Compound & Symmetry & Case & Method & Remark & Defect formation energy [eV] \\
\hline
rhombohedral PbSnSe$_2$Te & R3m, rhombohedral & neutral Te-site vacancy, 35-atom supercell, referenced to the pure elements & LDA & doubtful: it includes the strain energy of another functional's geometry & 0.77 \\
rhombohedral ordered Sc$_{0.25}$In$_{0.25}$Al$_{0.5}$N & R3m, rhombohedral & neutral In-on-Sc antisite, 32-atom supercell, referenced to the pure elements & PET-MAD-S 1.6 (machine-learned potential) & - & 4.92 \\
monoclinic TaZrS$_4$ & P2/m, monoclinic & neutral Ta-site vacancy, 24-atom supercell, referenced to the pure elements & PET-MAD-S 1.6 (machine-learned potential) & doubtful: it includes the strain energy of another functional's geometry & 4.23 \\
tetragonal NiS (nickel(II) sulfide) & P4$_2$/mmc, tetragonal & neutral Ni-on-S antisite, supercell size: 32 atoms, chemical potential limit: S-rich & PBE & - & 3.17 \\
hexagonal TaWS$_4$ & P-6m2, hexagonal & neutral W-on-Ta antisite, 24-atom supercell, referenced to the pure elements & LDA & doubtful: it includes the strain energy of another functional's geometry & 0.65 \\
monoclinic In$_2$Ga$_3$AlAs$_6$ & Cm, monoclinic & neutral In-site vacancy (site 2 of 2), 36-atom supercell, referenced to the pure elements & LDA & doubtful: it includes the strain energy of another functional's geometry & 2.95 \\
rutile germania & - & neutral O-site vacancy, supercell size: 24 atoms, chemical potential limit: O-rich & LDA & doubtful: it includes the strain energy of another functional's geometry & 5.27 \\
trigonal TiSnS$_4$ & P-3m1, trigonal & neutral S-site vacancy (next to 3 Sn), 24-atom supercell, referenced to the pure elements & PBEsol & doubtful: it includes the strain energy of another functional's geometry & 1.62 \\
orthorhombic Ru$_2$IrCuAl$_4$ & Pmmm, orthorhombic & neutral Al-site vacancy (next to 4 Cu and 4 Ru), 32-atom supercell, referenced to the pure elements & MACE-MPA-0 (machine-learned potential) & - & 2.79 \\
rhombohedral NaBiS$_2$ (sodium bismuth sulfide) & R-3m, rhombohedral & neutral native S interstitial, 28-atom supercell, referenced to the pure elements & SevenNet-l3i5 (machine-learned potential) & - & 1.14 \\
Hg4ZnSe5 & Cm & neutral Se vacancy (site 3 of 5), 30-atom cell, from the pure elements & PBEsol & - & 1.54 \\
orthorhombic NbW$_3$S$_8$ & Pmm2, orthorhombic & neutral Nb-on-W antisite (site 3 of 3), 24-atom supercell, referenced to the pure elements & LDA & doubtful: it includes the strain energy of another functional's geometry & -0.77 \\